Simulation summary

- hexagonal NaGeP in P6_3mc, #186: DFT-r2SCAN mean lattice thermal conductivity at 300 K 6.314 W/(m K), lattice thermal conductivity across the c axis at 300 K 8.244 W/(m K), lattice thermal conductivity along the c axis at 300 K 2.454 W/(m K), mean lattice thermal conductivity at 300 K with a single isotope of each element 6.698 W/(m K)
- tetragonal AgGa3As2Se2 in P-4m2, #115, +1.2% biaxial strain in the (110) plane: DFT-r2SCAN energy relative to the unstrained cell 1.859 meV/atom, mean in-plane stress, positive in tension 1.020 GPa
- rock salt lanthanum monoxide, -3% biaxial strain in the (001) plane: DFT-r2SCAN (remark: doubtful) phonon-limited resistivity at 300 K 26.8 μΩ cm; vs measured: unstrained LaO (NaCl type, Fm-3m): resistivity 270 μΩ cm (300 K)
- TiSi2 in Cmcm, on the lattice of ZrSi2: r2SCAN+SOC calculated band gap 0.00 eV; vs measured: unstrained TiSi2 (C49, Cmcm): band gap 0 eV (metallic, no gap)
- tetragonal KRb2CuO2 in I4/mmm, #139: SevenNet-l3i5 (machine-learned potential) (remark: without LO-TO splitting) top optical phonon 616 cm-1
- Ti4ZrN4 in I4/m, -4.5% biaxial strain in the (001) plane: DFT-PBEsol (remark: doubtful: the average over energy may be far from the value at the Fermi level itself, and can even change the other way) density of states within about 0.2 eV of the Fermi level 0.433 states/eV per atom
- tetragonal BaLaV2O5 in P4/mmm, #123: PBEsol+SOC density of states within about 0.2 eV of the Fermi level 0.797 states/eV per atom, largest spin moment on one atom 1.531 μB, largest orbital moment on one atom, in size 0.038 μB
- tetragonal silicon disulfide in I-42d, #122, -3% uniaxial strain along [001]: DFT-HSE06 calculated band gap 4.25 eV
- tetragonal MoPt3 in I4/mmm, #139: AM05 volume 14.8 Å³/atom
- rhombohedral Ba3TiS4O in R3m, #160: MACE-MPA-0 (machine-learned potential) lowest optical phonon at the zone centre (negative if imaginary) 35.65 cm⁻¹
- rhombohedral NiF3 in R-3c: HISS net moment 0.25 μB/atom
- trigonal SrLaAu2P2 in P-3m1, #164, -3.6% uniaxial strain along [11-20]: DFT-HSE06 lowest optical phonon at the zone centre (negative if imaginary) 63.98 cm⁻¹
- monoclinic Li6Au2IBr3 in C2, #5: r2SCAN+D4 mean electron mass 0.52 m_e
- trigonal MgSnTe2 in P3m1, #156: BEEF-vdW (remark: doubtful) mean electron mass 0.36 m_e
- tetragonal Ba3CdN2O in P4/mmm, #123: DFT-HSE06 energy of formation -0.90 eV/atom
- tetragonal LaZnAl2Si in I4mm, #107: DFT-PBEsol energy of formation -0.47 eV/atom
- beta-MoGe2 in I4/mmm: DFT (LDA) density of states within about 0.2 eV of the Fermi level 0.235 states/eV per atom, mean Fermi velocity 4.044 10⁵ m/s
- rhombohedral Nb4N3 in R-3m, #166: DFT-PBEsol density of states within about 0.2 eV of the Fermi level 0.454 states/eV per atom, shear modulus (Hill average) 125.8 GPa, Young's modulus (Hill average) 329.3 GPa, elastic constant C11 465.8 GPa, elastic constant C12 149.0 GPa, elastic constant C13 233.1 GPa
- trigonal Pb6S5Se in P-3m1, #164: DFT-r2SCAN volume 27.1 Å³/atom
- tetragonal AgZnAsO4 in I-4, #82: r2SCAN+D3(BJ)-ATM energy of formation -1.22 eV/atom
- Ti6PtAl in Pm-3: HSE12s (remark: without LO-TO splitting) top optical phonon 354 cm-1
- orthorhombic Ba3SrSbBr5 in Imm2, #44: revM06 (remark: doubtful: it includes the strain energy of another functional's geometry) energy of mixing from Sr4SbBr5 and Ba4SbBr5 in the C2/m structure -14.74 meV/atom
- Al5P2As3 in I-4m2, +1% biaxial strain in the (110) plane: DFT-r2SCAN (remark: without LO-TO splitting) top optical phonon 448 cm-1
- MgYAgAu in I4/mmm: DFT-HSE06 volume 21.0 Å³/atom
- tetragonal ScInBiO2 in I4mm, #107, +2.4% biaxial strain in the (001) plane, other dimensions held: DFT-PBEsol calculated band gap 0.00 eV
- orthorhombic Cs2Na2TiTe4 in C222, #21: r2SCAN+D3(BJ)-ATM volume 41.7 Å³/atom
- rhombohedral HfNbGe2 in R-3m, #166: DFT-r2SCAN (remark: doubtful: two programs disagree under PBEsol) resistivity times mean free path, ρλ (along c) 17.54 10⁻¹⁶ Ω m²
- Ti6Co4CuAg in I4/mmm: PBEsol+SOC density of states within about 0.4 eV of the Fermi level 1.222 states/eV per atom, largest spin moment on one atom 0.713 μB, largest orbital moment on one atom, in size 0.031 μB
- In4PTe3 in Pm-3m: PET-OMAD-S (machine-learned potential) shear modulus (Hill average) 23.16 GPa, Young's modulus (Hill average) 60.71 GPa, highest zone-centre vibration of the computed cell 142.7 cm⁻¹, Poisson's ratio (Hill average) 0.310, longitudinal speed of sound in a polycrystal 3.540 km/s, transverse speed of sound in a polycrystal 1.856 km/s
- orthorhombic TiMo2TaSi4 in Pmm2, #25, +3% uniaxial strain along [010]: DFT-HSE06 calculated band gap 0.00 eV
- Ga4PN2Sb in P-4m2: DFT (LDA) calculated band gap 0.00 eV
- CuAu-I-type MnPd: LDA (VWN) net moment 0.00 μB/atom